First-principles data

Formula & Space group & System & Functional & Density of states within about 0.4 eV of the Fermi energy [states/eV per atom] \\
\hline
rhombohedral InScTe2 & R3m, #160 & - & r2SCAN+SOC & 0.233 \\
CuF3 & Im-3 & neutral Cu interstitial, 32-atom cell & HSEsol & 0.318 \\
Cu8Te3SeS4 & P1 & - & WC & 0.246 \\
Ca2Fe2Ge2N & C2/m & - & r2SCAN+rVV10 & 0.478 \\
Zr4Ti3N7 & P-1 & neutral Ti-on-Zr antisite (site 1 of 2), 28-atom cell & MS1 & 0.388 \\
monoclinic Al3Pt2Ba2 & C2/m, #12 & - & v2-sregTM & 0.571 \\
Pt5P2 & C2/c & - & HSE & 0.296 \\
hexagonal Sn3AgZr5 & P6_3/mcm, #193 & gallium substituting for tin (GaSn), doped with 16.7% gallium & LDA & 0.778 \\